1. ordered Hf0.5Ti0.5MoN (space group #6), neutral B interstitial, 24 atoms per supercell, pure elements as reference: DFT (PBEsol) defect formation energy 0.58 eV
2. PtPd6Cu intermetallic (space group #225), neutral Cu vacancy, 32 atoms per supercell, pure elements as reference: PET-OMAD-S (machine-learned potential) defect formation energy 1.40 eV
3. francium thallium fluoride (Fr4TlF5) (space group #79), neutral antisite Fr on the Tl sublattice, 40 atoms per supercell, pure elements as reference: DFT (r2SCAN) defect formation energy -1.69 eV
4. Nb3Cu intermetallic (space group #129), neutral O interstitial, Cu-rich environment, 32 atoms per supercell: hybrid DFT (HSE06) (remark: doubtful: it includes the strain energy of another functional's geometry) defect formation energy -3.30 eV
5. VFeIrRh intermetallic (space group #119), neutral antisite Fe on the Rh sublattice, 32 atoms per supercell, pure elements as reference: PET-OMat-S (machine-learned potential) defect formation energy 0.53 eV
6. Co7Ge2Si2 (space group #156), neutral Co vacancy (site 2 of 7), 33 atoms per supercell, pure elements as reference: DFT (r2SCAN) (remark: doubtful: it includes the strain energy of another functional's geometry) defect formation energy -0.30 eV
7. NbW3S7Se (space group #156), neutral S interstitial, 36 atoms per supercell, pure elements as reference: PET-MAD-S 1.6 (machine-learned potential) (remark: doubtful: it includes the strain energy of another functional's geometry) defect formation energy 2.06 eV
8. Ca2CoSn8 intermetallic (space group #123), neutral antisite Sn on the Ca sublattice, 33 atoms per supercell, pure elements as reference: PET-OMAD-S (machine-learned potential) defect formation energy 2.13 eV
9. ordered MoSe0.5Te1.5, neutral Te vacancy (site 2 of 3) in a sheet, 36 atoms per supercell, pure elements as reference: PET-OMAD-S (machine-learned potential) defect formation energy 1.90 eV
10. CrCo2Zn2 (space group I4/mmm), neutral Co-on-Cr antisite, 25-atom cell, from the pure elements: SevenNet-l3i5 (machine-learned potential) defect formation energy 0.26 eV
11. ordered Ge0.6Si0.4 (space group #141), neutral Ge vacancy (next to 4 Ge), Si-rich environment, 30 atoms per supercell: PET-OMAD-S (machine-learned potential) defect formation energy 2.50 eV
12. gallium aluminum arsenide (Ga6AlAs7) (space group #146), neutral antisite Ga on the As sublattice (site 3 of 3), 42 atoms per supercell, pure elements as reference: hybrid DFT (HSE06) (remark: doubtful: it includes the strain energy of another functional's geometry) defect formation energy 3.16 eV